DFT results

formula & symmetry & theory & result \\
\hline
sodium palladium selenide Na$_{2}$Pd$_{3}$Se$_{4}$ & No. 70 & AM05 & mean electron mass 0.42 m_e \\
TiV & P-6m2 & rVV10 & volume 15.6 Å³/atom \\